At the MACE-MPA-0 (machine-learned potential) level, ZnCdGaIn₃O₈ (No. 160) shows an elastic stiffness constant C44 of 44.57 GPa, a Poisson's ratio from the Hill-averaged bulk and shear moduli of 0.335, an aggregate compressional wave velocity VP of 5.539 km s⁻¹, a S-wave velocity of the polycrystalline material of 2.761 km s⁻¹ and an elastic Debye temperature θD of 390.0 K. According to MACE-MPA-0 (machine-learned potential), Hf2VNb3N6 (P3m1) has an elastic stiffness constant C44 of 131.7 GPa, a Poisson's ratio from the Hill-averaged bulk and shear moduli of 0.345, an aggregate compressional wave velocity VP of 6.277 km s⁻¹, a S-wave velocity of the polycrystalline material of 3.056 km s⁻¹ and an elastic Debye temperature θD of 461.1 K.